wurtzite AlN (P6_3mc, no. 186), As substitutional on Al (AsAl), charge -1, spin 1/2, about Cs symmetry, nucleus: Al with 4 N at 1.87 to 1.88 Å, 3.2 Å from the atom with the most spin, mean of 2 alike by HSE06 (remark: this charge is never the stable one; the isotropic part lacks core polarization) → isotropic ²⁷Al hyperfine coupling a 5.26 MHz, axial ²⁷Al hyperfine coupling b (A∥ = a + 2b) 0.59 MHz
θ-Al2O3, aluminum–oxygen divacancy (VAl–VO), charge +2, spin 3/2, on the Al site with 4 O at a mean 1.77 Å and the O site with 3 Al at a mean 1.83 Å, about Cs symmetry, nucleus: Al with 4 O at 1.75 to 1.80 Å, 3.39 Å from the atom with the most spin, mean of 2 alike by r²SCAN on HSE06 geometries (remark: the ground state is unsure; the isotropic part lacks core polarization) → isotropic ²⁷Al hyperfine coupling a -5.09 MHz, axial ²⁷Al hyperfine coupling b (A∥ = a + 2b) 0.23 MHz